| formula | space group | case | method | result |
|---|---|---|---|---|
| RbKFeO2 | P212121 | - | PBE+U | theoretical gap between occupied and unoccupied bands at the sampled k-points (may overestimate the band gap, reported as 0 below 0.1 eV) 1.49 eV |
| Ge2NF | Aem2 | external pressure of 4.5 GPa | PBE0@PBE | theoretical band gap 1.53 eV |